Computed values

1. Mo3Si4 [I4/mmm], ion: Si, by: vacancy, directions: 1: a learned potential (on structures that it relaxed and DFT didn't) Si vacancy migration barrier along the lowest-energy path (machine-learning potential) 0.82 eV
2. Bi2Sn2S5 [Pnma]: HSE06 hybrid DFT calculated minimum direct energy gap 1.38 eV